Calculated properties

With r2SCAN+rVV10, we obtain for one Cr atom on free-standing monolayer h-BN with a single B vacancy (at the transition state for passing through) an atom-to-midplane distance of the sheet of 0.32 Å, an electrons lost by Cr according to Bader charge analysis of 1.48 e, a site-projected moment of Cr (Hirshfeld scheme) of 2.75 μB, a total magnetization of 3 μB, a minimum Cr–N distance of 1.77 Å and a sheet deformation energy of 0.86 eV.
With transition-state theory on rev-vdW-DF2 on r2SCAN+rVV10 geometries, we obtain for one He atom in amorphous Ga2O3 (remark: not checked against measurements; a learned potential made the glass; uncertain by an order of magnitude or more; a real film may be far more permeable) a decadic logarithm of the gas permeability coefficient in mol/(m s Pa), low-concentration limit, 25 °C, median of 5 model cells of -39.1, a decadic logarithm of the gas permeability coefficient in mol/(m s Pa), low-concentration limit, 200 °C, median of 5 model cells of -29.7 and a decadic logarithm of the gas permeability coefficient in mol/(m s Pa), low-concentration limit, 400 °C, median of 5 model cells of -24.9.
With HSE, we obtain for wurtzite-structure AlN containing 8.33 at.% gallium and 8.33 at.% lutetium relative to total cations (stress-free, one quasi-random Al40Ga4Lu4N48 cell) (remark: the same calculation in r2SCAN+rVV10 missed its lab check) a kt2 (electromechanical coupling) of 7.8 %.
With ωB97M-V//ωB97X-D3(BJ), we obtain for cleavage of the CrO–Br bond in gas-phase CrOBr (remark: not checked against measurements) an energy required to break the bond at T = 0 K of 3.65 eV.
With r2SCAN-D4/SMD//B3LYP-D4, we obtain for In–O cleavage of [In(OH)3-OSi(OH)3]⁻(aq) by OH⁻(aq) (In silicate cluster model) (3 further explicit waters, etchant at 1 mol/L, hydrolysis) (remark: this method missed its lab check; the change with temperature is unreliable; continuum solvation is poor at so high a charge; the metal has fewer neighbors than in many solids, so may react far more easily than its film; the metal may hold too few waters; ωB97M-V's barriers on metals are below measured ones; forms with a further bridge, which can be much lower, were left out) a decadic logarithm of the Eyring–Polanyi rate per bond in s⁻¹ at 80 °C with etchant at 1 mol dm⁻³ of 7.2.
With LC-ωPBE-D3(BJ)/SMD//B3LYP-D4 with no outer waters, we obtain for the aqueous conversion of [Ta(O2)(OH)3(H2O)2] (distorted pentagonal bipyramidal, singlet, ligand bound by 2 O) to [Ta(O2)(OH)3(H2O)] (octahedral, singlet, ligand bound by 2 O) (balanced by liquid water; ligand, in any protonation state: peroxide) (remark: not checked against measurements) a standard free energy change ΔG° at 25 °C of 7.7 kJ/mol.
Calculations on the fifth intermediate in the aqueous cleavage of the Si-N bond of Si(NH2)2F-NHSiH3 (a cluster model of silicon nitride) by acetic acid (3 further explicit waters, etchant at 1 mol/L, associative path; at this point: adduct) with B3LYP-D4/C-PCM yield a distance between the central Si and the leaving N of 1.923 Å.
Calculations on the gas-phase reaction Ru(C2H5)Cp(CO)2 + Si(OH)(OSiH3)3 → RuCp(OH)(CO)2 + Si(OSiH3)3(CH2CH3) (second reactant: a molecular model of a lone silanol; surface modeled: silica) with PBE0-D3(BJ)//ωB97X-D3(BJ) (remark: not checked against measurements) yield a ΔH of reaction at 298 K of 129.2 kJ/mol.